At the DFT-PBEsol level, GaN in the wurtzite structure (single-domain (0001) epitaxial film, -1% in-plane biaxial strain) (remark: not checked against measurements) shows an effective d33 of a film clamped by its substrate, along the film normal of 1.61 pm/V. According to DFT-r2SCAN, polar orthorhombic (Pca21) ZrO2 with Y on 6.25% of the cation sites and compensating vacancies on 1.56% of the O sites ((001) film at -1% biaxial strain, one quasi-random Zr30Y2O63 cell, single domain, axis 1 the long one and 3 along the polarization as counted from fluorite) (remark: not checked against measurements) has an effective d33 of a film clamped by its substrate, along the film normal of -2.57 pm/V.